Simulation summary

Cs2CeO3 (Cmc21) by DFT (r2SCAN) → calculated band gap E$_g$ 2.58 eV
LiInS2 (Cm) by an optimally tuned hybrid with spin-orbit coupling → calculated band gap E$_g$ 3.51 eV [lab value: LiInS2 (Pna21): band gap = 3.59 eV (298 K)]
Co1 Na2 O7 P2 (P4$_2$/mnm) by DFT (r2SCAN) → calculated band gap E$_g$ 2.43 eV
Ge1 Hf2 O6 (I4$_1$/a) by hybrid DFT (HSE06) → calculated band gap E$_g$ 6.21 eV
Pt2Mo-type MoNi$_2$ by DFT (r2SCAN) → calculated band gap E$_g$ 0.00 eV
RbCo2F7 (P2/c) by r2SCAN+U → calculated band gap E$_g$ 2.46 eV
rock-salt SrS (Fm$\bar{3}$m) by DD-RSH-CAM with spin-orbit coupling → calculated band gap E$_g$ 4.25 eV [lab value: band gap = 4.1 eV (298 K)]
Al1 Ba1 In1 Se4 (I222) by hybrid DFT (HSE06) → calculated band gap E$_g$ 3.27 eV
Al2 Ba1 Na1 Si2 (P$\bar{3}$m1) by DFT (r2SCAN) → calculated band gap E$_g$ 0.00 eV
Cs3 Cu1 S2 (R$\bar{3}$c) by hybrid DFT (HSE06) → calculated band gap E$_g$ 3.04 eV
Cs1 La1 S4 Si1 (P2$_1$2$_1$2$_1$) by HSEsol → calculated band gap E$_g$ 3.82 eV
Ag1 Cu1 F6 (P312) by hybrid DFT (HSE06) → calculated band gap E$_g$ 2.26 eV
PbSb2O6-type CaSb$_2$O$_6$ by DFT-PBE → calculated band gap E$_g$ 2.72 eV [lab value: band gap = 3.6 eV (layered structure)]
Hf2 S6 Zr1 (P$\bar{3}$1m) by hybrid DFT (HSE06) → calculated band gap E$_g$ 1.78 eV
Na2 S1 (Pmm2) by hybrid DFT (HSE06) → calculated band gap E$_g$ 2.13 eV
Be1 Ga1 Mn2 (Fm$\bar{3}$m) by DFT (r2SCAN) → calculated band gap E$_g$ 0.00 eV
Ag1 As2 Cs2 O7 (Imm2) by DFT (r2SCAN) → calculated band gap E$_g$ 0.85 eV
Ba1 Mg1 Sn5 (Cc) by DFT-PBE → calculated band gap E$_g$ 0.46 eV
α-BaAlF$_5$ by DD-r2SCANH with spin-orbit coupling → calculated band gap E$_g$ 13.29 eV
Cd1 Cs1 Li1 Se2 (P4$_2$/mmc) by DFT (r2SCAN) → calculated band gap E$_g$ 2.18 eV
rock-salt CsH by DD-r2SCANH with spin-orbit coupling → calculated band gap E$_g$ 4.71 eV [lab value: band gap = 4.4 eV (at zero pressure)]
P3 Rb1 Zn4 (P4/mmm) by r2SCAN+rVV10 → calculated band gap E$_g$ 0.48 eV
Ac2 O7 Sc2 Sr1 (I4/mmm) by DFT (r2SCAN) → calculated band gap E$_g$ 3.94 eV
Ba3Al2P4 (C2/c) by hybrid DFT (HSE06) → calculated band gap E$_g$ 1.76 eV
Cs6 I2 Sn1 (P4/mnc) by DFT-PBE → calculated band gap E$_g$ 0.00 eV
Gd2 Nb1 Pt5 Se1 (P4/nmm) by DFT (r2SCAN) → calculated band gap E$_g$ 0.00 eV
Br6 Na3 Y1 (P2$_1$/c) by hybrid DFT (HSE06) → calculated band gap E$_g$ 5.54 eV
Ac2 Ge1 I2 (R$\bar{3}$m) by hybrid DFT (HSE06) → calculated band gap E$_g$ 0.87 eV
Cl6 Te1 V1 (P$\bar{3}$1m) by r2SCAN+U → calculated band gap E$_g$ 1.81 eV
Ba3 P14 (P$\bar{3}$) by hybrid DFT (HSE06) → calculated band gap E$_g$ 1.97 eV
Rb2La4O7 (R3m) by hybrid DFT (HSE06) → calculated band gap E$_g$ 4.27 eV
β-CuI (P6$_3$mc) by hybrid DFT (HSE06) → calculated band gap E$_g$ 2.76 eV [lab value: CuI (zincblende, F-43m): band gap = 3.1 eV]